Computed values

r2SCAN+rVV10 run on spinel Mg2GeO4(111) on a columbite CaNb2O6(100) substrate finished: ideal work of separation (W_sep) = 2.60 J m-2, shortest nearest-neighbor distance across the interface = 2.00 Å, interfacial dipole shift = 3.15 eV
r2SCAN+rVV10 with HSE06 band edges run on P6/mmm MgB2(10-10) on Fm-3m ThO2(111), fit 2 (remark: this method failed a lab check: a barrier's change between two metals on one substrate) finished: n-type barrier height = 1.67 eV, p-type barrier height = 4.36 eV
r2SCAN+rVV10 run on fcc Pt(111) on a B2 VTc(111) substrate finished: ideal work of separation (W_sep) = 5.22 J m-2, shortest nearest-neighbor distance across the interface = 2.33 Å, V_CPD = 1.87 eV
r2SCAN+rVV10 run on P213 OsSi(110) on F-43m ZnSe(110) finished: ideal work of separation (W_sep) = 1.44 J m-2, shortest nearest-neighbor distance across the interface = 2.35 Å, interfacial dipole shift = 0.784 eV
r2SCAN+rVV10 run on Au(111) on top of TaN-terminated ε-Fe2N-type Ta2N(11−21) finished: separation work = 3.08 J m-2, vertical distance across the interface = 2.26 Å
r2SCAN+rVV10 with HSE06 band edges run on F-43m ZnTe(110) on P43212 ZnP2(001) finished: valence band offset (ZnTe relative to ZnP2) = 0.151 eV, conduction band offset (ZnTe relative to ZnP2) = 0.0603 eV
r2SCAN+rVV10 with HSE06 band edges run on trigonal MgI2(01-11) on tetragonal SrWO4(101) finished: valence band offset (MgI2 relative to SrWO4) = 2.14 eV, conduction band offset (MgI2 relative to SrWO4) = 0.325 eV
r2SCAN+rVV10 with HSE06 band edges run on Im-3m Nb(100) on I-42d CuGaS2(103), fit 3 (remark: this method failed a lab check: a barrier's change between two metals on one substrate) finished: n-type barrier height = 1.26 eV, p-type barrier height = 0.923 eV
r2SCAN+rVV10 run on cubic CrN(100) on a tetragonal ZnSiAs2(101) substrate finished: ideal work of separation (W_sep) = 0.583 J m-2, shortest nearest-neighbor distance across the interface = 2.03 Å, interfacial dipole shift = -0.531 eV
r2SCAN+rVV10 run on P42/mnm CrO2(100) on P-3m1 Hf2N2S(01-11) (remark: this method failed a lab check: work of separation) finished: ideal work of separation (W_sep) = 1.22 J m-2
r2SCAN+rVV10 with HSE06 band edges run on cubic BaZrO3(110) on cubic HfO2(110), fit 2 finished: valence band offset (BaZrO3 relative to HfO2) = -0.365 eV, conduction band offset (BaZrO3 relative to HfO2) = -1.12 eV
r2SCAN+rVV10 run on spinel MgIn2S4(100) on a cubic CsPbCl3(100) substrate finished: ideal work of separation (W_sep) = 0.651 J m-2, shortest nearest-neighbor distance across the interface = 2.57 Å, interfacial dipole shift = 0.727 eV
DFT (r2SCAN) run on strontium yttrium tantalate (Sr2YTaO6) (P21/c) finished: modulus of rigidity = 80 GPa, Young's modulus of elasticity = 203 GPa
r2SCAN with HSE06 band edges run on VN/CdTe(001) (remark: this method failed a lab check: a barrier's change between two contacts on one III–V crystal; this method failed a lab check: a barrier's change between two nitrides or other such compounds on Si or Ge) finished: n-type barrier height = 0.618 eV, p-type barrier height = 0.625 eV
r2SCAN+rVV10 run on rhombohedral B6P(10-11) on a rock-salt MgO(100) substrate finished: ideal work of separation (W_sep) = 0.493 J m-2, shortest nearest-neighbor distance across the interface = 2.66 Å, interfacial dipole shift = 0.273 eV
r2SCAN+rVV10 run on fcc Cu(110) on an orthorhombic Ge2ON2(110) substrate finished: shortest nearest-neighbor distance across the interface = 1.89 Å, interfacial dipole shift = -1.01 eV